Simulation summary

Task: estimate the HSE06 hybrid DFT result for SnZn2GePAs3 in P1.
Answer: mean interatomic distance between tin and its 4 nearest neighbouring atoms 2.582 Å

Q: What does HSE06 hybrid DFT give for Sn2Be2PAs3 in C2?
A: The mean interatomic distance between tin and its 4 nearest neighbouring atoms is 2.586 Å.

Task: estimate the r2SCAN meta-GGA result for Sn2Ge7Si in P1.
Answer: mean interatomic distance between tin and its 4 nearest neighbouring atoms 2.635 Å

Task: estimate the r2SCAN meta-GGA result for PbSnGe10 in Cm.
Answer: mean interatomic distance between tin and its 4 nearest neighbouring atoms 2.603 Å and mean interatomic distance between lead and its 4 nearest neighbouring atoms 2.655 Å

Task: estimate the HSE06 hybrid DFT result for SiSn in C2/c.
Answer: mean interatomic distance between tin and its 4 nearest neighbouring atoms 2.705 Å

Task: estimate the r2SCAN meta-GGA result for Sn2Cd2AsSb3 in C2.
Answer: mean interatomic distance between tin and its 4 nearest neighbouring atoms 2.786 Å

Task: estimate the r2SCAN meta-GGA result for SnSi4 in C2/m.
Answer: mean interatomic distance between tin and its 4 nearest neighbouring atoms 2.577 Å

Task: estimate the r2SCAN meta-GGA result for Si6SnC2Ge3 in Fmm2.
Answer: mean interatomic distance between tin and its 4 nearest neighbouring atoms 2.606 Å

Q: What does r2SCAN meta-GGA give for SnSi3Ge4 in Pm?
A: The mean interatomic distance between tin and its 4 nearest neighbouring atoms is 2.575 Å and the mean interatomic distance between silicon and its 4 nearest neighbouring atoms is 2.440 Å.

Q: What does r2SCAN meta-GGA give for SnGe3C4 in Amm2?
A: The mean interatomic distance between tin and its 4 nearest neighbouring atoms is 2.131 Å.